Computed values

r2SCAN + SOC gives rhombohedral Bi2Se3 (remark: The undoped crystal's own electrons and holes change the coefficient by 10 μV/K or more up to 10¹⁸ per cm³ at 300 K, up to 10¹⁹ at 600 K and up to 10²⁰ at 900 K, and the second set's often at heavier doping and lower temperature too. Those values, of which some even have their sign reversed, hang on the gap, and on giving electrons and holes the same relaxation time. r2SCAN usually makes a gap too narrow. HSE06 gives these bands a gap of 0.09 eV) an undoped conductivity σ along lattice vector a divided by scattering time τ at room temperature of 0.23 ×10¹⁸ per Ω m s, an undoped conductivity σ along lattice vector a divided by scattering time τ at 600 K of 1.3 ×10¹⁸ per Ω m s, an undoped conductivity σ along lattice vector a divided by scattering time τ at 900 K of 3.6 ×10¹⁸ per Ω m s, an undoped electrical conductivity over relaxation time along the c axis at room temperature of 0.075 ×10¹⁸ per Ω m s, an undoped electrical conductivity over relaxation time along the c axis at 600 K of 0.33 ×10¹⁸ per Ω m s and an undoped electrical conductivity over relaxation time along the c axis at 900 K of 0.85 ×10¹⁸ per Ω m s.
r2SCAN+U predicts that MnV2TeO7 (P-1, #2) (T = 600 K) has a cubic-to-harmonic force ratio in percent at classical thermal displacements of 21, a % of heat-carrying phonon scattering from 4ph processes of 10 and a percentage of lattice thermal conductivity from wave-like tunnelling of 20.
DFT-r2SCAN predicts that Y3Ge6N11 (P4bm, #100) has a calculated Eg of the non-polar reference phase of 0.50 eV.
DFT-r2SCAN predicts that Ho2CdGe2 (P4/mbm, #127) has an energy below which phonons contribute half of the electrical resistivity at 77 K of 12 meV.
HSE06 + SOC predicts that conduction-band electrons in Rb2SiF6 (Fm-3m, #225) has a Seebeck coefficient at 900 K and a carrier concentration of 1e+18 cm⁻³ of -556 μV K⁻¹, a Seebeck coefficient at 900 K and a carrier concentration of 1e+19 cm⁻³ of -358 μV K⁻¹ and a Seebeck coefficient at 900 K and a carrier concentration of 1e+20 cm⁻³ of -173 μV K⁻¹.
DFT-r2SCAN gives Sr5Ag2O8 (I4/mmm, #139) (T = 600 K) a cubic-to-harmonic force ratio in percent at classical thermal displacements of 26, a % of heat-carrying phonon scattering from 4ph processes of 16 and a percentage of lattice thermal conductivity from wave-like tunnelling of 22.
DFT-r2SCAN predicts that Ba2In2O5 (I-42m) has an average energy of the polar longitudinal-optic modes of 49 meV.
PBEsol+U predicts that monoclinic CuF2 (remark: without LO-TO splitting) has a highest-frequency Γ mode without LO–TO splitting of 546 1/cm.
r2SCAN+U predicts that BaYCuFeO5 (P4mm, #99) has an average vibrational frequency of the barium atoms of 103 1/cm, an average vibrational frequency of the yttrium atoms of 173 1/cm, an average vibrational frequency of the copper atoms of 220 1/cm, an average vibrational frequency of the iron atoms of 268 1/cm and an average vibrational frequency of the oxygen atoms of 382 1/cm.
DFT-r2SCAN predicts that CaTaF7 (P2_1/m, #11) (T = 300 K) has a phonon thermal conductivity along the a axis of 1.2 W/m-K, a κL along b of 1.1 W/m-K and a c-axis phonon thermal conductivity kph of 1.3 W/m-K.
DFT-r2SCAN predicts that Cs3Mo2O7Br (P63/mmc) has a root-mean-square displacement of Cs along one axis at 0 K of 0.049 angstrom, a root-mean-square displacement of Mo along one axis at 0 K of 0.042 angstrom, a root-mean-square displacement of O along one axis at 0 K of 0.075 angstrom and a root-mean-square displacement of Br along one axis at 0 K of 0.061 angstrom.
DFT-r2SCAN predicts that Rb2TiSi3O9 (P6_3/m, #176) (T = 300 K) has a frequency at which the normalised accumulated lattice thermal conductivity reaches 50% of 63 1/cm and a frequency at which the normalised accumulated lattice thermal conductivity reaches 90% of 373 1/cm.
DFT-r2SCAN predicts that Bi2O3 (P6_3mc, #186) has a first-neighbor distance r(Bi–O) of 2.13 angstrom.
DFT-r2SCAN predicts that TiPd5Ge (P4/mmm, #123) has a dimensionless electron–phonon coupling (EPC) strength λ of 0.13, a share of the total EPC constant due to the three lowest-frequency phonon branches of 22 %, a superconducting Tc of 0.00 K, an anisotropic superconducting transition temperature of 0.00 K, an electronic specific heat coefficient γ including electron-phonon enhancement of 5.8 mJ/(K² mol of formula units) and an electronic density of states N(EF) for both spin directions of 0.31 per eV per atom.
r2SCAN+U predicts that MgCrF4 (C2/c, #15) has an average vibrational frequency of the magnesium atoms of 338 1/cm, an average vibrational frequency of the chromium atoms of 234 1/cm and an average vibrational frequency of the fluorine atoms of 302 1/cm.
r2SCAN + SOC gives electrons in Ag2BeSiS4 (I-4) a Seebeck coefficient at 600 K and a carrier concentration of 1e+18 cm⁻³ of -432 μV K⁻¹, a Seebeck coefficient at 600 K and a carrier concentration of 1e+19 cm⁻³ of -244 μV K⁻¹ and a Seebeck coefficient at 600 K and a carrier concentration of 1e+20 cm⁻³ of -116 μV K⁻¹.
r2SCAN + SOC gives electrons in MgZn2S3 (Imm2) a Seebeck coefficient at 900 K and a carrier concentration of 1e+18 cm⁻³ of -450 μV K⁻¹, a Seebeck coefficient at 900 K and a carrier concentration of 1e+19 cm⁻³ of -256 μV K⁻¹ and a Seebeck coefficient at 900 K and a carrier concentration of 1e+20 cm⁻³ of -99 μV K⁻¹.
DFT-r2SCAN gives NaScSi2O6 (C2/c, #15) an electron polaron coupling constant α of 7.82, a hole Fröhlich coupling constant of 4.28, a binding energy of the hole polaron of 364 meV, a polaron effective mass mp* (holes) of 6.9 m_0 and an average energy of the polar longitudinal-optic modes of 80 meV.
DFT-r2SCAN gives FeCo2B (Pnma) (at 600 K) (remark: metallic, and in good metals electrons carry most of the heat; the lattice part leaves out scattering by electrons, so may be too high) a κ_lat of 4.7 W/m-K, an isotope-pure lattice thermal conductivity (LTC) of 4.7 W/m-K, a lattice contribution to the thermal conductivity with 100 nm grains of 3.9 W/m-K, a phonon thermal diffusivity of 1.1 mm²/s, an isochoric heat capacity Cv of 4.14 MJ/(m³ K) and a Cv-weighted anharmonic phonon linewidth as % of frequency of 1.9.
HSE06 + SOC predicts that electrons in pyrargyrite (Ag3SbS3) (R3c) has a highest power factor normalised by the relaxation time at room temperature with a Seebeck coefficient of magnitude no less than 100 microvolts per K of 9.5 ×10¹⁰ W/(m K² s).
HSE06 + SOC gives p-type carriers in Mg2HfO4 (C2/m, #12) a Seebeck coefficient at 900 K and a carrier concentration of 1e+18 cm⁻³ of 779 μV K⁻¹, a Seebeck coefficient at 900 K and a carrier concentration of 1e+19 cm⁻³ of 581 μV K⁻¹, a Seebeck coefficient at 900 K and a carrier concentration of 1e+20 cm⁻³ of 387 μV K⁻¹ and a Seebeck coefficient at 900 K and a carrier concentration of 1e+21 cm⁻³ of 217 μV K⁻¹.
r2SCAN+U predicts that In2GaVO6 (R3) has a root-mean-square displacement of In along one axis at 298 K of 0.065 angstrom, a root-mean-square displacement of Ga along one axis at 298 K of 0.064 angstrom, a root-mean-square displacement of V along one axis at 298 K of 0.060 angstrom and a root-mean-square displacement of O along one axis at 298 K of 0.074 angstrom.
DFT-r2SCAN predicts that Zr3SnO8 (P-43m, #215) (T = 300 K) has a median mean free path of heat carriers of 6.5 nm, a median group velocity vg of the heat carriers of 3.1 km s⁻¹ and a median phonon lifetime (heat-carrying modes) of 1.9 ps.
DFT-r2SCAN gives SrSi7P10 (P1) (remark: signs depend on the cell's orientation) a piezoelectric strain tensor component d31 of 0.4 pC/N, a piezoelectric strain tensor component d32 of 3.6 pC/N, a piezoelectric strain tensor component d33 of -4.9 pC/N, a piezoelectric strain tensor component d34 of -1.2 pC/N, a piezoelectric strain tensor component d35 of -1.6 pC/N and a piezoelectric strain tensor component d36 of -6.8 pC/N.